First-principles data

compound  space group  functional  result
Pd₆GeAs₂  #189  r2SCAN meta-GGA  mean Bader basin volume (Pd) 15.9 Å³; mean Bader basin volume (Ge) 12.2 Å³; mean Bader basin volume (As) 15.4 Å³
Ba₂LaHfO₆  #12  r2SCAN meta-GGA  mean Bader basin volume (Ba) 24.1 Å³; mean Bader basin volume (La) 17.7 Å³; mean Bader basin volume (Hf) 9.9 Å³; mean Bader basin volume (O) 15.2 Å³
Mg₂(SeO₃)F₂  #62  r2SCAN meta-GGA  mean Bader basin volume (Mg) 4.7 Å³; mean Bader basin volume (Se) 14.0 Å³; mean Bader basin volume (O) 14.4 Å³; mean Bader basin volume (F) 13.7 Å³
CaNiRhP₂  #139  r2SCAN meta-GGA  mean Bader basin volume (Ca) 12.1 Å³; mean Bader basin volume (Ni) 12.2 Å³; mean Bader basin volume (Rh) 17.0 Å³; mean Bader basin volume (P) 16.9 Å³
Rb2GeBr2Cl4  I4/mmm  r2SCAN+rVV10  mean Bader basin volume (Rb) 27.0 Å³; mean Bader basin volume (Ge) 9.5 Å³; mean Bader basin volume (Br) 34.4 Å³; mean Bader basin volume (Cl) 29.9 Å³
Fe₂NbTe₃  #11  r2SCAN+rVV10  mean Bader basin volume (Fe) 13.1 Å³; mean Bader basin volume (Nb) 15.2 Å³; mean Bader basin volume (Te) 34.4 Å³
CaMgZn₁₀  #47  r2SCAN meta-GGA  mean Bader basin volume (Ca) 13.9 Å³; mean Bader basin volume (Mg) 7.7 Å³; mean Bader basin volume (Zn) 17.6 Å³
Cm4Si3S12  R3c  r2SCAN meta-GGA  mean Bader basin volume (Cm) 19.5 Å³; mean Bader basin volume (Si) 5.5 Å³; mean Bader basin volume (S) 26.7 Å³
LiPaNi₄  #216  r2SCAN meta-GGA  mean Bader basin volume (Li) 3.2 Å³; mean Bader basin volume (Pa) 20.6 Å³; mean Bader basin volume (Ni) 14.0 Å³
Na₂VAs₂  #72  r2SCAN meta-GGA  mean Bader basin volume (Na) 10.5 Å³; mean Bader basin volume (V) 12.5 Å³; mean Bader basin volume (As) 43.4 Å³
Pd3PtBi2  Immm  r2SCAN meta-GGA  mean Bader basin volume (Pd) 17.4 Å³; mean Bader basin volume (Pt) 18.7 Å³; mean Bader basin volume (Bi) 22.2 Å³
Ba₃InGa₂O₈  #12  r2SCAN meta-GGA  mean Bader basin volume (Ba) 23.9 Å³; mean Bader basin volume (In) 11.2 Å³; mean Bader basin volume (Ga) 8.7 Å³; mean Bader basin volume (O) 15.1 Å³